Simulation summary

formula & functional & valence offset (film less substrate) [eV] & conduction offset (film less substrate) [eV] \\
\hline
rhombohedral RbLuO₂(101̄4)/cubic indium phosphide (110) & r²SCAN+rVV10 with HSE06 band edges & -0.626 & 3.16 \\
hexagonal potassium antimonide (0001)/cubic K₂Pt(111) & r²SCAN+rVV10 with HSE06 band edges & 1.10 & 0.143 \\
hexagonal barium aluminate (0001)/cubic silicon(111) & r²SCAN+rVV10 with HSE06 band edges & -2.48 & 2.04 \\
C2/c SrGeO3(11-1) on I4/mcm BaTe2(101) & r²SCAN+rVV10 with HSE06 band edges & -3.65 & 0.540 \\